DFT results

Co₂Au₄Al₂Si (space group I4/mmm, no. 139)
functional: r²SCAN
bulk modulus: 169 GPa

Cs₃BiSe₄ (space group P2₁/c, no. 14)
functional: r2SCAN+rVV10
bulk modulus: 15 GPa

Co₂AlSi (space group Fm-3m, no. 225)
functional: r²SCAN
bulk modulus: 222 GPa

In₈Ga₃N₁₁ (space group P2₁, no. 4)
functional: r²SCAN
bulk modulus: 153 GPa

PrClF₂ (space group Pnma, no. 62)
functional: r2SCAN+rVV10
bulk modulus: 67 GPa

Ta₂CuN (space group P6₃/mmc, no. 194)
functional: r²SCAN
bulk modulus: 225 GPa

SrSc4O6 (space group Cmcm)
functional: r²SCAN
bulk modulus: 159 GPa

Ti33GeSi14 (space group F222)
functional: r²SCAN
bulk modulus: 132 GPa